Computed values

When RuO4/a-SiO2 with 4.1 surface OH groups per nm² (coverage 0.69 × 10¹⁴ cm⁻², molecular state) is calculated with CCSD(T)-corrected RPA+rSE//r2SCAN+rVV10 (remark: not checked against measurements; one small patch, and a learned potential made the glass; the surface is metastable, as it has a lower form), the adsorption energy E_ads (negative = exothermic) is -0.59 eV.